| Crystal | Symmetry | System | Functional | Remark | Result | experiment |
|---|---|---|---|---|---|---|
| LiNbO3-type ZnTiO3 | R3c | +3% biaxial strain in the (0001) plane | DFT-LDA | - | energy relative to the unstrained cell 21.08 meV/atom; mean in-plane stress, positive in tension 11.42 GPa | - |
| Li2SiSSe2 | Imm2 | - | r²SCAN | - | energy of formation -1.02 eV/atom | - |
| SrLa2SnO6 | R3 | - | GGA-PBEsol | - | elastic constant C33 103.8 GPa; elastic constant C44 46.55 GPa; Poisson's ratio (Hill average) 0.315; longitudinal speed of sound in a polycrystal 5.134 km/s; transverse speed of sound in a polycrystal 2.668 km/s; elastic Debye temperature 356.2 K | - |
| VRuIrGa | F-43m | at 3 GPa | r2SCAN+rVV10 | - | volume 13.4 Å³/atom | - |
| Y2NiGa | P4/mmm | - | r²SCAN | - | volume 21.0 Å³/atom | - |
| W8Hg | I4/mmm | +3.6% [001] uniaxial strain | CHGNet 0.3.0 (machine-learned potential) | without LO-TO splitting | top optical phonon 174 cm-1 | - |
| MgOF | C2/m | - | PBE0-1/3 | - | computed smallest direct gap 8.411 eV | - |
| Ta2PtTi3 | R-3m | - | EAM (force field) | - | volume 17.9 Å³/atom | - |
| Cd5ZnTe6 | P3m1 | - | GGA-PBEsol | - | volume 33.1 Å³/atom | - |
| stannite-type Cu2HgSnTe4 | - | - | rev-vdW-DF2 | - | volume 30.6 Å³/atom | - |
| SrBi2ZrO6 | R3 | 4 GPa | r2SCAN+D3(BJ) | - | lowest optical phonon at the zone centre (negative if imaginary) 87.84 cm⁻¹; mean electronic relative permittivity 5.327; long-wavelength refractive index (mean over directions) 2.308; birefringence (extraordinary less ordinary index) -0.094 | - |
| ordered CsCdBr0.5Cl2.5 | Cm | - | r²SCAN | - | energy of formation -1.73 eV/atom | - |
| cubic SrF2 | Fm-3m | - | GGA-PBEsol | doubtful: two programs disagree under PBEsol | mean lattice thermal conductivity at 300 K 8.046 W/(m K); mean lattice thermal conductivity at 300 K with a single isotope of each element 8.057 W/(m K) | thermal conductivity = 0.1 W/(cm K) |
| Sr3PbSe4 | P4/mmm | -0.5% biaxial strain in the (001) plane | r²SCAN | without LO-TO splitting | top optical phonon 157 cm-1 | - |
| TiPt2S2Se4 | P3m1 | under biaxial strain of -1% in the (0001) plane | r2SCAN-L | - | density of states within about 0.2 eV of the Fermi level 0.198 states/eV per atom | - |
| ordered Cd0.5Hg0.5S0.5Se0.5 | R3m | - | r²SCAN | - | volume 27.4 Å³/atom | - |
| MgAg2SiSe4 | I-42m | - | HISS | - | computed band gap 2.28 eV | - |
| ordered In0.5Al0.5Te | I4/mcm | - | SG4 | - | bulk modulus 31 GPa | - |
| ordered Sn0.2Si0.8 | Imma | - | GGA-PBEsol | - | density of states within about 0.2 eV of the Fermi level 0.162 states/eV per atom; shear modulus (Hill average) 38.05 GPa; Young's modulus (Hill average) 98.48 GPa; Poisson's ratio (Hill average) 0.294; Vickers hardness (empirical estimate) 5.745 GPa; longitudinal speed of sound in a polycrystal 6.176 km/s | - |
| Si2S3O | C2 | - | B1WC | - | computed band gap 4.50 eV | - |
| ordered TiPtGe0.5Sn0.5 | R3m | - | DFT-LDA | - | elastic Debye temperature 315.6 K | - |
| antiperovskite Sc3InN | - | -2.4% [110] uniaxial strain | DFT-LDA | - | density of states within about 0.2 eV of the Fermi level 0.466 states/eV per atom | - |
| Nb2CuGe | P4/mmm | - | MACE-MPA-0 (machine-learned potential) | - | shear modulus (Hill average) 47.40 GPa; Young's modulus (Hill average) 131.1 GPa; elastic constant C11 220.5 GPa; elastic constant C12 179.6 GPa; elastic constant C13 166.7 GPa; elastic constant C33 208.5 GPa | - |
| TaNi2 | Cmmm | - | r²SCAN | - | density 12.87 g/cm³; mean distance to the nearest neighbour 2.575 Å; mean distance from Ni to its 12 nearest neighbours 2.622 Å | - |